{"compound": "CaMg3O4", "space_group": "Pmmm, no. 47", "system": "S_{O} center (site 2 of 3), 1 of 16 replaced", "method": "HSE06", "computed max. energy gap near EF [eV]": 5.293, "computed energy gap between occupied and unoccupied states [eV]": 5.293}
{"compound": "Mg2VO4", "space_group": "Fd-3m, no. 227", "system": "Li_{V} center, doped with 25% lithium", "method": "r2SCAN", "density of states within about 0.4 eV of the Fermi energy [states/eV per atom]": 0.074, "total spin moment ms of the cell [μ_B]": 0.000, "largest local magnetic moment (spin contribution) [μ_B]": 0.000}
{"compound": "NbV2Ir5", "space_group": "Amm2, no. 38", "method": "MS1", "enthalpy of formation [eV/atom]": -0.6}
{"compound": "MnCoNiSe3", "space_group": "P21/m, no. 11", "method": "r²SCAN+rVV10", "remark": "doubtful", "average layer spacing d_avg [Å]": 6.059}
{"compound": "ZrNi2Si2", "space_group": "P4/nmm, no. 129", "method": "PBEsol", "density of states within about 0.4 eV of the Fermi energy [states/eV per atom]": 0.478}
{"compound": "Mg2RuGa3", "space_group": "R-3m, no. 166", "system": "V_{Mg}^{0} center, 24-site supercell, all Δμ = 0 relative to the elemental phases", "method": "SevenNet-0 (machine-learned potential)", "E_f [eV]": 0.8}
{"compound": "SrPS4", "space_group": "P-1, no. 2", "system": "(001)-oriented surface, slab thickness = 14.9 Å", "method": "HSE12", "IP [eV]": 7.0}
{"compound": "C40 vanadium disilicide", "method": "AM05", "density of states within about 0.4 eV of the Fermi energy [states/eV per atom]": 0.467}
{"compound": "Rh3CoAl4", "space_group": "P4/mmm, no. 123", "system": "Rh_{Al}^{0} center (8-fold site), supercell of 32 atoms", "method": "r2SCAN", "density of states within about 0.4 eV of the Fermi energy [states/eV per atom]": 0.341, "electron spin polarization in an energy window around EF [%]": 12.24, "total spin moment ms of the cell [μ_B]": 3.231, "largest local magnetic moment (spin contribution) [μ_B]": 0.703}
{"compound": "Ca6SeTe4S", "space_group": "C2/m, no. 12", "method": "PET-OMat-S (machine-learned potential)", "bulk modulus K [GPa]": 41}
{"compound": "KZrSe2F", "space_group": "P21/m", "system": "(010) surface, 5.7 Å film", "method": "r2SCAN", "average distance from each atom to its closest neighbor [Å]": 2.350, "slab thickness between the outermost nuclei [Å]": 6.721, "shortest interatomic contact [Å]": 1.911}
{"compound": "LiCrS2", "space_group": "C2/m, no. 12", "system": "V_{Li}^{0} center, supercell of 32 atoms", "method": "PBEsol+DMFT", "maximum long-time d-shell magnetic moment in the paramagnetic phase [μ_B]": 2.958, "largest instantaneous d-shell moment m_inst [μ_B]": 3.202}